Calculated properties

amorphous Ta2O5 with 4.7 OH per nm², reaction O-H* + HfCl4 → O-HfCl3* + HCl at a full inhibitor layer of acetylacetone (enol) (bound by Hacac + OH* → C5H7O2* + H2O; 3.1 per nm²), 1.27 nm² cell, gas at 10 Pa | transition-state theory on r²SCAN+rVV10 (remark: not checked against measurements; one patch of a glass that a learned potential made; the slab has a lower form; with estimated vibrations) | log10 of the desorption rate constant of the gaseous product in s⁻¹ at 250 °C: 11.9 | log10 of the reactive sticking coefficient at 250 °C: 0.0
GaMe3 adsorbed on bare α-Al2O3(0001), molecular adsorption, coverage 0.73 nm⁻² | rev-vdW-DF2//r²SCAN+rVV10 (remark: not checked against measurements; at best metastable, as a reacted form is lower in r2SCAN+rVV10) | Ead (negative values indicate attraction to the surface): -1.49 eV
amorphous InGaZnO₄ quenched at 270 K/ps, O atom (neighbours In at 2.09 Å (which has 5 O), In at 2.20 Å (6 O), In at 2.36 Å (5 O), In at 2.50 Å (6 O); 3.47 Å from the defect) at an O vacancy holding one H (charge 0; as H on metal; the missing O was bonded to 1 In, 1 Ga and 2 Zn; nearest metals Zn at 1.7 Å, In at 2.1 Å, Ga at 2.3 Å, Zn at 2.4 Å and In at 3.4 Å) | HSE06 on r²SCAN geometries (remark: a learned potential made the glass; it may ionize in a larger cell; this form is never the stable one in HSE06) | s-like net spin within the atom's PAW radius: 0.006 electrons | p-electron spin moment of the atom within its PAW sphere: 0.041 electrons
Ge(100)(2×1) with two H atoms per dimer (one on each Ge), etch step (*Ge)2(*GeH)GeH + H2O(g) + H2O(g) → (*Ge)(*GeH)GeH(OH) + *GeH + H2O(g) (H2O breaking the Ge-Ge back bond, with a second H2O as the proton's relay), A_cell = 1.28 nm² | r²SCAN+rVV10 (remark: this method missed its lab check on barriers) | ΔE‡ relative to the adsorbed reactants: 1.90 eV | transition-state energy relative to the separated reactants: 1.22 eV | ΔE‡_rev (adsorbed products → TS): 0.94 eV | overall activation barrier including desorption (largest uphill energy difference from any state to a later one): 1.90 eV
Cu in Fm-3m, Cu divacancy | RPBE (remark: the same calculation in r2SCAN missed its lab check on diffusion in compounds, but not in pure metals) | formation energy: 1.93 eV
cubic silicon in Fd-3m, N substituting for Si at the Lomer dislocation, Burgers vector 1/2⟨110⟩, line along ⟨110⟩, glide plane (001), core structure: 5/7 ring, one defect per 15.4 Å of line | HSE06 on r²SCAN geometries (remark: the same calculation in r2SCAN missed its lab check; the crystal between the cell's cores is strongly sheared) | defect–dislocation binding energy at EF = EV + 0.23 eV, positive for attraction: 2.57 eV | defect–dislocation binding energy at EF = EV + 0.93 eV, positive for attraction: 2.08 eV
CaF₂(111), reaction Ca* + F* + Hacac(g) → Ca(acac)* + HF(g) at a top Ca atom (originally bonded to 7 F), 1.52 nm² slab cell | rev-vdW-DF2//r²SCAN+rVV10 (remark: not checked against measurements) | ligand uptake energy (negative = exothermic): 0.57 eV
aqueous reaction of HF with the hydrogen-terminated Si10 cage that cleaves the SiHF-Si bond at an edge site representing the (100) surface, associative attack at 1 molar etchant, with 3 more water molecules included explicitly | ωB97M-V/C-PCM//B3LYP-D4 (remark: this method missed its lab check; the change with temperature is unreliable; B3LYP-D4 and ωB97M-V disagree, so the saddle may be misplaced) | log10 of the reaction rate per bond in 1/s from the Eyring equation at 80 °C with 1 M etchant: -2.7
wurtzite GaN with As on 8.33% of the anion sites, stress-free, Ga48N44As4 cell, single domain | r²SCAN+rVV10 | clamped-ion e33: -0.84 C/m² | ionic contribution to the piezoelectric coefficient e33: 1.60 C/m² | clamped-ion elastic constant C33: 427 GPa
previously bare (111) facet of bixbyite-phase In₂O₃ on which O atoms at an areal density of 1.7 nm⁻² have each been replaced with 2 F, reaction O(surface) + F2(g) → 2 F(surface) + 1/2 O2(g), 1.78 nm² slab cell | r²SCAN+rVV10 (remark: not checked against measurements) | average reaction energy from zero to this coverage: -5.40 eV
4H-silicon carbide, O on the C site next to an interstitial O atom, polytype 4H, total charge Q = +2, local symmetry Cs | DFT (r2SCAN) | length of the defect's O-C bond: 1.456 Å | mean O–Si bond length (3 bonds, defect O atom nearest to Si): 1.814 Å | net integrated spin magnetization: 0 μ_B
OSG (SiCOH) with one methyl group per three Si atoms (modeled as Si₃₀C₁₀O₅₅H₃₀), one Ne atom, lowest-energy site in one cell, centered 2.57 Å from the nearest atom of the pristine glass, shortest contact Ne–H 2.65 Å | rev-vdW-DF2 on r²SCAN+rVV10 geometries (remark: not checked against measurements; the glass is a bond-switching model) | solution energy (relative to the free gas, negative if bound): -0.06 eV
missing O atom with 2 H atoms added, near the boundary of amorphous HfO₂ on amorphous InGaZnO₄, within non-crystalline HfO₂, 5.7 Å from interface no. 1 | HISS (remark: one site in one model; one charge is only metastable; the same calculation in HSE06 missed its lab check) | +2/0 trap level above the valence band edge of amorphous InGaZnO₄: 4.38 eV
a free-standing (111) film of 5 cation layers cut from cubic P-43m HfO2, with 2 × (O replaced by 2 F) on each face per 44 Å² cell | r²SCAN+rVV10 (remark: not checked against measurements; the film left that phase as it relaxed, and what it became depends on the search) | eff. coordination no., cation layer 1 from the surface, avg. of both faces: 5.6 | eff. coordination no., cation layer 2 from the surface, avg. of both faces: 6.0 | eff. coordination no., cation layer 3 from the surface, avg. of both faces: 6.1
N at the CSL interface of Ir(111) with two graphene layers, most stable site, one solute atom per 0.83 nm², matched at 13:16 surface cells, rotated by 13.9°, graphene strained by -0.5% and -0.5% | r²SCAN+rVV10 (remark: an idealized interface, with no sites tried inside the graphene) | closest N-Ir separation at the solute atom: 1.93 Å | closest N-C separation at the solute atom: 2.59 Å | atoms-in-molecules (AIM) charge of the N solute atom: -0.82 e | m_Hirshfeld of the N solute: 0.00 μ_B | V_Voronoi of the N solute: 13.4 Å^3
wurtzite GaN with Sr on 25% of the cation sites and Hf on 25% of the cation sites, stress-free, one quasi-random Ga24Sr12Hf12N48 cell | DFT (LDA) (remark: the same calculation in r2SCAN+rVV10 missed its lab check) | ε∞ perpendicular to c: 6.57 | ε∞ (E ∥ c): 6.65
cubic titanium nitride in Fm-3m, close-packed A-type ledge, whose riser is a square microfacet, on the (111) face (nitrogen termination), single-height unreconstructed steps separated by 6.9 Å terraces on (112), edge termination ranked second in stability by PBEsol at the centre of the chemical potential window, lowest coordination number 3 on Ti, 1.3 N atoms missing per period with respect to bulk and terraces | LDA on rescaled PBEsol geometries (remark: the same calculation in r2SCAN+rVV10 missed its lab check; the unreconstructed terrace may be unstable against steps) | step-edge formation energy per repeat (Δμ at the centre of the window between the elemental limits): -640 meV | formation energy per unit length of step edge (chemical potentials centered between the pure-element bounds): -216.3 meV/Å | step energy per repeat unit under Ti-rich conditions (Δμ_Ti = 0 relative to elemental Ti): -3544 meV | step energy per repeat unit under N-rich conditions (Δμ_N = 0 relative to elemental N): 2265 meV
gas-phase dissociative ionization e⁻ + SiMe3(OPh) → SiMe2(OPh)⁺ + CH3 + 2 e⁻ | B2GP-PLYP-D3(BJ)//ωB97X-D3(BJ) (remark: not checked against measurements) | thermochemical threshold Eth(0 K): 9.90 eV
(110) surface of GaAs with one OH group bound to each outermost gallium atom and one hydrogen atom to each outermost arsenic atom, Mo atom (in ClMoO2; bonded to 2 O and Cl, and to O of the surface) of the adsorbed product of the step O-H* + MoO2Cl2 → O-MoO2Cl* + HCl, adsorbed at an areal density of 0.74/nm² | r²SCAN on r²SCAN+rVV10 geometries (remark: the surface is metastable, as it has a lower form; the product may have lower forms) | Bader atomic charge q(Mo) in the electronic ground state: 2.56 e
gas-phase reaction BH2Br → BBr + H2 | r²SCAN-D4//PBE0-D3(BJ) (remark: not checked against measurements) | ΔHr(T = 298 K): 287.8 kJ mol⁻¹
Ge–Ge bond cleavage in the SiGe cluster model Ge(GeH₃)(SiH₃)(OH)-GeH₃ by HF₂⁻ in aqueous solution, 3 additional explicit water molecules, 1 M etchant, direct pathway without adduct formation | ωB97M-V/SMD//B3LYP-D4 (remark: this method missed its lab check; the change with temperature is unreliable; ωB97M-V's barriers for Ge and SiGe are far above those from measured etch rates) | overall free-energy barrier ΔG‡ (80 °C, largest climb from the reactants or any earlier minimum): 147.9 kJ mol⁻¹ | log10 of the reaction rate per bond in 1/s from the Eyring equation at 80 °C with 1 M etchant: -9.0
SiI₃CH₂CHCH₂* → CH₂CHCH₂* + SiI₃* step on the Si-terminated PtSi(011) surface, indexed with b < a < c | optB88-vdW//rev-vdW-DF2 (remark: the same calculation in rev-vdW-DF2 missed its lab check; a much lower path may exist; only an estimate, as no saddle converged) | activation energy from the adsorbed reactant: 1.41 eV | ETS − E(gas-phase reactant): -0.68 eV
Mo(110) slab with a p(2×1) array of O adatoms in threefold-coordinated hollows (½ monolayer), C atom (bonded to 3 H and C) of intact adsorbed acetic acid, adsorbed at an areal density of 0.89/nm² | r²SCAN on r²SCAN+rVV10 geometries | Bader atomic charge q(C) in the electronic ground state: -0.02 e | q_Bader(C) with the core hole (hole charge included): -1.12 e | Bader electrons gained by the adsorbate upon core-hole creation (overestimates the charge transfer): 0.51
amorphous In-Ga-Zn-O (In:Ga:Zn = 4:2:3), O atom (bonded to 2 Ga and 1 Zn; 2.55 Å from the defect) at an O vacancy holding one H (charge +1; as H on metal; the missing O was bonded to 2 In and 1 Ga; nearest metals Ga at 1.7 Å, In at 2.2 Å, In at 2.3 Å, Zn at 2.7 Å and Zn at 3.5 Å) | DFT (r2SCAN) (remark: such values missed their lab check; a learned potential made the glass) | C_Q(¹⁷O): 3.61 MHz | quadrupolar asymmetry: 0.39